crystal; symmetry; case; functional; remark; result
Cs2CuAuBr6; I4/mmm; -; PBEsol; -; "reciprocal of the direction-averaged inverse hole effective mass 0.261 m0; Voigt–Reuss–Hill shear modulus 8.43 GPa; modulus of elasticity (Hill average) 21.50 GPa; elastic modulus C11 31.36 GPa; elastic modulus C12 14.47 GPa"
MgMnBi2S4Cl2; C2/m; -; PBEsol; not the ground state; "reciprocal of the direction-averaged inverse hole effective mass 0.729 m0; Voigt–Reuss–Hill shear modulus 25.24 GPa; modulus of elasticity (Hill average) 63.66 GPa; maximum atom-resolved spin moment 4.199 μB; polycrystalline Poisson's ratio ν (Hill average) 0.261; longitudinal wave speed c_L in a polycrystal 3.838 km s⁻¹"
ordered MgTe0.5S0.5; Cm; -; r2SCAN; doubtful; reciprocal of the direction-averaged inverse hole effective mass 0.690 m0
MoReS4; Pm; 2D sheet, 1 ML; rVV10; -; reciprocal of the direction-averaged inverse hole effective mass 1.112 m0
KTlInF7; Amm2; -; r2SCAN; doubtful; reciprocal of the direction-averaged inverse hole effective mass 4.123 m0
Zn2SnSe2S2; P2; -; SOGGA11; -; "reciprocal of the direction-averaged inverse hole effective mass 0.656 m0; median ħω of optical transitions 5.542 eV; E_mix (ref. Zn2SnSe4 and Zn2SnS4, both P-42m) 6.283 meV atom⁻¹"
InAl3GaBP6; Cm; -; r2SCAN-L; -; reciprocal of the direction-averaged inverse hole effective mass 0.326 m0
Ba2AuP; R-3m; -; mBEEF; doubtful; reciprocal of the direction-averaged inverse hole effective mass 1.471 m0
TiSiO4; P63mc; -; PBEsol; doubtful; reciprocal of the direction-averaged inverse hole effective mass 1.775 m0
RhNbO4; P2/c; -; PBEsol; -; "reciprocal of the direction-averaged inverse hole effective mass 1.437 m0; Voigt–Reuss–Hill shear modulus 72.83 GPa; modulus of elasticity (Hill average) 197.4 GPa; polycrystalline Poisson's ratio ν (Hill average) 0.355; longitudinal wave speed c_L in a polycrystal 6.988 km s⁻¹"
Te2BiAsCl2; Cm; -; rev-vdW-DF2; -; reciprocal of the direction-averaged inverse hole effective mass 0.682 m0
Cu2SnCl6; R-3; -; rVV10; doubtful: the gap is so narrow that the bands may be inverted; reciprocal of the direction-averaged inverse hole effective mass 3.505 m0
Be2Zn3SSe4; Cm; -; WC; -; reciprocal of the direction-averaged inverse hole effective mass 0.339 m0
Al2Se2Te; I41md; -; HSE06; -; reciprocal of the direction-averaged inverse hole effective mass 1.531 m0
orthorhombic CdSnO3; -; -; PBEsol; -; reciprocal of the direction-averaged inverse hole effective mass 1.897 m0
K2Li2ThS4; C2/m; -; r2SCAN+SOC; doubtful; reciprocal of the direction-averaged inverse hole effective mass 4.064 m0